DFT results

r²SCAN+rVV10 gives the reaction TiCl4 → TiCl3* + Cl* on pristine Co(0001) (0.84 nm² cell) a q_Bader of the reacting Co atom at the transition state of -0.01 e, a q_Bader of the reacting Ti atom at the transition state of 1.60 e and a q_Bader of the reacting Cl atom at the transition state of -0.61 e.